* tetragonal YCu<sub>2</sub>Ge<sub>2</sub> (I4/mmm): r2SCAN, from the optical spectrum Drude plasma energy ħω_p 4.78 eV
* cubic CoGa<sub>2</sub>O<sub>4</sub> (Fd-3m), temperature: 300, mass of: Ga, mass: 52.0: Boltzmann equation in r2SCAN+U, with Ga's mass set to 52 mean fractional linewidth ⟨Γ/ω⟩ at room temperature from the phonon BTE (r2SCAN+U, one element assigned a different mass) 1.44 %, κ<sub>C</sub>/(κ<sub>P</sub> + κ<sub>C</sub>) at room temperature (phonon BTE, r2SCAN+U, mass substitution on one element) 3.76 %, τ<sub>4ph</sub>⁻¹/τ<sub>tot</sub>⁻¹ of heat-carrying modes (300 K, BTE, r²SCAN+U, modified mass for one element) 3.3 %, Λ<sub>50</sub> at room temperature (phonon BTE, r2SCAN+U, mass of one element changed) 136.0 nm
* orthorhombic HfFe<sub>6</sub>Ga<sub>6</sub> (Immm): r2SCAN+DMFT at 600 K with a fixed double counting, paramagnetic, from the conductivity under 0.5 eV plasma energy from the DMFT conductivity integrated up to 0.5 eV 3.86 eV
* Cd3BeTe4 (P-43m): r2SCAN+rVV10 net magnetization 0.00 μ_B/atom
* orthorhombic Ag<sub>3</sub>AsSe<sub>4</sub> (Pmn2<sub>1</sub>), (120) surface plane: r2SCAN+rVV10 (remark: perhaps lowered by a distortion) specific surface energy 0.33 J/m^2
* monoclinic K<sub>5</sub>Bi<sub>2</sub>Sb<sub>2</sub> (C2/m): r2SCAN, from the Fermi surface average plasma frequency 1.17 eV
* tetragonal Sc<sub>2</sub>AlSi<sub>2</sub> (P4/mbm), (110) surface plane: r2SCAN+rVV10 specific surface energy 1.63 J/m^2
* TaAlGe (Fdd2): DFT-r2SCAN G-modulus 101 GPa, tensile modulus 251 GPa
* tetragonal Mg<sub>2</sub>Au<sub>6</sub>Ga (P4<sub>2</sub>/mnm): DFT-r2SCAN G-modulus 21 GPa, tensile modulus 60 GPa
* orthorhombic NdP<sub>3</sub>O<sub>9</sub> (C222<sub>1</sub>): r2SCAN+rVV10 (remark: 4f levels left out) theoretical band gap E<sub>g</sub> 6.24 eV
* orthorhombic Cu<sub>2</sub>NiTeO<sub>6</sub> (I2<sub>1</sub>2<sub>1</sub>2<sub>1</sub>), temperature: 300, grain: 20: Boltzmann equation in PET-OMat, on a structure that the potential relaxed and DFT didn't (remark: without scattering by spins) isotropic average of the lattice thermal conductivity κ<sub>l</sub> at room temperature from MLP-based BTE calculations 1.32 W/(m·K), lattice thermal conductivity along the most conductive direction at room temperature from the Boltzmann transport equation with a machine-learned potential 1.38 W/(m·K), Boltzmann-transport lattice thermal conductivity κ<sub>l</sub> along the poorest-conducting direction at room temperature from a machine-learned force field 1.28 W/(m·K), ratio of κ<sub>L</sub> along the most conductive direction to that along the least conductive at room temperature (Boltzmann transport, ML interatomic potential) 1.07, direction-averaged LTC in the isotopically pure limit at room temperature (MLP-based phonon BTE) 1.32 W/(m·K), 300 K lattice thermal conductivity (LTC) along a from the Peierls–Boltzmann equation using a machine-learned potential 1.28 W/(m·K)
* tetragonal Ra<sub>4</sub>OF<sub>6</sub> (P4<sub>2</sub>/nmc): DFT-r2SCAN optical dielectric constant calculated with r2SCAN 2.45
* In2MoO6 (P42/mnm), temperature: 300, mass of: In, mass: 69.7: Boltzmann equation in r2SCAN, with In's mass set to 69.7 coherence fraction κ<sub>C</sub>/(κ<sub>P</sub> + κ<sub>C</sub>) at room temperature from r2SCAN BTE calculations with one element's mass modified 8.64 %, Γ<sub>4ph</sub>/Γ<sub>total</sub> of heat-carrying phonons at room temperature (r2SCAN, BTE, mass of one element changed) 7.6 %, phonon mean free path at 50% cumulative lattice thermal conductivity at room temperature (BTE, r2SCAN, one element's mass changed) 23.4 nm, a-axis lattice thermal conductivity κ<sub>lat</sub> at room temperature with mass substitution on one element (r2SCAN, phonon BTE) 8.63 W/(m·K), phonon thermal conductivity along the b axis at room temperature from r²SCAN Boltzmann transport calculations with the mass of one atomic species modified 8.63 W/(m·K), lattice thermal conductivity along the c axis at room temperature (BTE, r2SCAN, one element's mass modified) 7.91 W/(m·K)
* HgZnO2 (R-3m): DFT-HSE06 volume 13.7 A^3/atom
* orthorhombic CaTeO<sub>4</sub> (Pbcn), temperature: 300, mass of: Ca, mass: 87.6: Boltzmann equation in r2SCAN, with Ca's mass set to 87.6 orientation-averaged phonon thermal conductivity at room temperature from the Boltzmann transport equation using r²SCAN and a modified mass for one element 5.00 W/(m·K), maximum directional κ<sub>L</sub> at room temperature from the r2SCAN phonon Boltzmann transport equation with one element's mass modified 6.96 W/(m·K), lowest directional κ<sub>L</sub> at room temperature (r2SCAN, phonon BTE, mass of one element altered) 3.43 W/(m·K), ratio of maximum to minimum directional lattice thermal conductivity at room temperature from the Boltzmann transport equation with r2SCAN and an altered atomic mass for one element 2.03, isotopically pure average lattice thermal conductivity at room temperature (r2SCAN, BTE, one element's mass changed) 5.08 W/(m·K), mean fractional linewidth ⟨Γ/ω⟩ at room temperature from the phonon BTE (r2SCAN, one element assigned a different mass) 1.50 %
* orthorhombic Rb<sub>2</sub>Zn<sub>3</sub>SiP<sub>4</sub> (C222): G0W0 with spin-orbit coupling theoretical band gap E<sub>g</sub> 1.68 eV